Computed values

DFT (r2SCAN) predicts that an O atom (bonded to 1 In and 2 Ga; 3.41 Å from the defect) at interstitial H (charge +1; as a hydroxyl; nearest metals Ga at 2.4 Å, Zn at 2.6 Å, Ga at 2.6 Å, In at 2.7 Å and In at 2.7 Å) in amorphous InGaZnO4 generated with a cooling rate of 270 K/ps (remark: not checked against measurements; a learned potential made the glass; without the cell's charged background, about 0.2 eV higher per unit of positive charge; with the core hole its sign may differ) has an initial-state O 1s binding energy relative to the average for oxygen in the defect-free film of 0.44 eV and an initial-state O 1s core-level binding energy shift relative to the same atom in the defect-free structure of 0.15 eV.